Simulation summary

DFT (r2SCAN) run on Sm-type Li (remark: not checked against measurements) finished: electron-phonon coupling constant λ = 0.375, λtr along the a axis = 0.388, transport electron-phonon coupling constant λtr along c = 0.384, ω_log = 20.1 meV [lab value: Li (phase not stated): electron–phonon coupling constant 0.45 (point-contact (transport-like) lambda, free-electron model, point-contact spectroscopy)]